Task: estimate the r2SCAN meta-GGA result for hexagonal Ti$_3$W$_3$Ge$_2$Si (P$\bar{6}$2m) (remark: without LO-TO splitting).
Answer: highest zone-center phonon frequency 476 cm-1

Q: What does r2SCAN+D4 give for orthorhombic Ba$_2$Zn$_3$ (Immm) (in the unit cell of Ca$_2$Zn$_3$)?
A: The calculated band gap is 0.00 eV.

Q: What does WC give for tetragonal ZnPt$_2$Ga (I4/mmm)?
A: The volume is 14.4 Å³/atom.

Q: What does r2SCAN meta-GGA give for KNaCu2Se2 (P-3m1) (-1% biaxial strain in the (0001) plane) (remark: without LO-TO splitting)?
A: The highest zone-center phonon frequency is 213 cm-1.

Task: estimate the r2SCAN meta-GGA result for B3 burnt lime.
Answer: formation energy -2.97 eV/atom
Experimentally, CaO (Fm-3m) has a formation enthalpy of -635.09 kJ/mol.

Task: estimate the WC result for tetragonal copper aluminium ditelluride (P$\bar{4}$m2).
Answer: calculated band gap 0.68 eV
Measurements on CuAlTe2 (I-42d) find a band gap of 2.06 eV (approximate).

Q: What does HSE06 hybrid DFT give for cubic LiTiCu$_4$ (F$\bar{4}$3m) (remark: without LO-TO splitting)?
A: The highest zone-center phonon frequency is 350 cm-1.

Task: estimate the AM05 result for hcp titanium (-0.5% strain applied along the [11$\bar{2}$0] axis).
Answer: calculated band gap 0.00 eV
Experimentally, unstrained Ti (P63/mmc) has a band gap of 0 eV (a metal, no gap).

Q: What does AM05 give for ReTiB2 (Amm2)?
A: The formation energy is -0.78 eV/atom.

Q: What does DFT-LDA give for trigonal CdZn$_2$S$_3$ (P3m1) ((11$\bar{2}$0)-plane biaxial strain: +1.6%)?
A: The hole mass (harmonic mean over directions) is 0.403 m_e, the energy relative to the unstrained cell is 4.302 meV/atom and the mean in-plane stress, positive in tension is 2.131 GPa.

Q: What does PBEsol+D3 give for tetragonal Cs$_2$NaAuO (P4/mmm) (remark: without LO-TO splitting)?
A: The highest zone-center phonon frequency is 462 cm-1.

Task: estimate the r2SCAN meta-GGA result for hexagonal YCuAs (P$\bar{6}$m2).
Answer: formation energy -1.04 eV/atom

Q: What does GGA-PBEsol give for orthorhombic ordered CaSe$_{0.25}$S$_{0.5}$Te$_{0.25}$ (Pmmm)?
A: The static dielectric constant is 15.0.

Task: estimate the GGA-PBEsol result for GaAl4As2N3 (C2).
Answer: mean electron effective mass 0.30 m_e

Q: What does HSE06 hybrid DFT give for orthorhombic dicobalt nitride (Pnnm) (shear strain of +3.6% between the [010] and [100] directions)?
A: The density of states within about 0.2 eV of the Fermi level is 0.415 states/eV per atom, the energy relative to the unstrained cell is 5.749 meV/atom and the shear stress is 5.915 GPa.

Task: estimate the r2SCAN+D3(BJ) result for orthorhombic K$_2$MgH$_3$F (Immm) ((001)-plane biaxial strain: +1%).
Answer: static dielectric constant 6.8